crystal  case  theory  remark  result
homogeneous gas reaction SiBr4 + CH3 → SiBr3 + CH3Br (abstraction route)  -  r2SCAN-D4//ωB97X-D3(BJ)  the same calculation in ωB97M-V missed its lab check on activation energies; the saddle lies below the separated products  ΔH‡(298 K) relative to separated reactants on the doublet surface 67.8 kJ mol⁻¹
gas-phase reaction Al(Me-amd)Cl2 → Al(CH3)Cl2 + CH3NCNCH3  Me-amd: N,N'-dimethylacetamidinate  ωB97M-V//PBE0-D3(BJ)  this method missed its lab check on main-group barriers; the saddle lies below the separated products; a bond opens before this saddle, over an unknown barrier  activation enthalpy ΔH‡ at 298 K, one step 256.6 kJ mol⁻¹
gas-phase reaction HfI4 + SiF(OSiH3)3 → HfFI3 + SiI(OSiH3)3  second reactant: a molecular model of a fluoride; surface modeled: silica  PW6B95-D3(BJ)//ωB97X-D3(BJ)  not checked against measurements; the saddle lies below the separated products; another of the model's groups binds in the highest saddle, which may lie too low  Δ‡H at 298 K (singlet PES, referenced to separated reactants) 34.1 kJ mol⁻¹
the gas-phase abstraction SiH2Cl2 + CH3 → SiHCl2 + CH4  -  PBE0-D3(BJ)//ωB97X-D3(BJ)  the same calculation in ωB97M-V missed its lab check on activation energies  ΔH‡(298 K) relative to separated reactants on the doublet surface 10.1 kJ mol⁻¹
the gas-phase protolysis CrO2Cl2 + HCOOH → CrO2(HCOO)Cl + HCl  -  ωB97M-V//ωB97X-D3(BJ)  this method missed its lab check on activation energies  Δ‡H at 298 K (singlet PES, referenced to separated reactants) 58.3 kJ mol⁻¹
gas-phase reaction Rh(allyl)(chd) + H2 → RhH(chd) + propene  chd: 1,3-cyclohexadiene  r2SCAN-D4//PBE0-D3(BJ)  not checked against measurements; a lower saddle may have been missed; oxidative addition wasn't searched  enthalpy of activation at 298 K (one step, relative to separated reactants) 146.3 kJ mol⁻¹
gas-phase reaction Ti(nPr)(OMe)3 → TiH(OMe)3 + propene  -  ωB97M-V//PBE0-D3(BJ)  not checked against measurements  ΔH‡_298K for a single step 142.8 kJ mol⁻¹; single-step Gibbs free energy barrier at 298 K and 1 bar 150 kJ mol⁻¹; single-step Gibbs free energy barrier at 500 K and 1 bar 152 kJ mol⁻¹; single-step Gibbs free energy barrier at 700 K and 1 bar 154 kJ mol⁻¹
the gas-phase addition MoO2F2 + SiH4 → MoH(O)(SiH3O)F2  -  PBE0-D3(BJ)//ωB97X-D3(BJ)  not checked against measurements  Δ‡H at 298 K (singlet PES, referenced to separated reactants) 64.2 kJ mol⁻¹
gas-phase reaction Al(NEt2)3 + H2O → Al(NEt2)2(OH) + HNEt2  -  CCSD(T)//PBE0-D3(BJ)  not checked against measurements; the saddle lies below the separated products; the reactants first form a complex; the barrier from the reactants' complex may be much higher  enthalpy of activation at 298 K (one step, relative to separated reactants) -56.0 kJ mol⁻¹
gas-phase reaction AlCl2(OiPr) → AlCl2(OH) + propene  -  ωB97M(2)//PBE0-D3(BJ)  not checked against measurements  ΔH‡_298K for a single step 246.8 kJ mol⁻¹
the gas-phase reaction InH2Ph → InH + C6H6  -  PBE0-D3(BJ)  not checked against measurements  ΔH‡_298K for a single step 218.9 kJ mol⁻¹; ΔS^‡ for one step at 298 K, 1 bar 11 J/(mol K)
the gas-phase reaction Nb(OEt)5 + SiH4 → NbH(OEt)4 + SiH3(OEt)  -  r2SCAN-D4//PBE0-D3(BJ)  not checked against measurements; the saddle lies below the separated products; a lower saddle may have been missed  enthalpy of activation at 298 K (one step, relative to separated reactants) 24.6 kJ mol⁻¹
the gas-phase ligand exchange Sn(CH3)4 + AlH3 → SnH(CH3)3 + AlH2(CH3)  -  ωB97M-V//ωB97X-D3(BJ)  not checked against measurements  Δ‡H at 298 K (singlet PES, referenced to separated reactants) 22.4 kJ mol⁻¹
the gas-phase reaction AlH3(NEtMe2) + NH3 → AlH2(NH2)(NEtMe2) + H2  -  r2SCAN-D4//PBE0-D3(BJ)  not checked against measurements; the barrier from the reactants' complex may be much higher  enthalpy of activation at 298 K (one step, relative to separated reactants) 56.0 kJ mol⁻¹
gas-phase reaction Ir(iPr-amd)(CO)2 + H2 → IrH(CO)2 + HiPr-amd  iPr-amd: N,N'-diisopropylacetamidinato  ωB97M(2)//PBE0-D3(BJ)  not checked against measurements; the saddle lies below the separated products; oxidative addition wasn't searched  enthalpy of activation at 298 K (one step, relative to separated reactants) 97.3 kJ mol⁻¹
gas-phase reaction GeCl3(NHEt) → GeCl3(NH2) + C2H4  -  r2SCAN-D4//PBE0-D3(BJ)  not checked against measurements  ΔH‡_298K for a single step 273.4 kJ mol⁻¹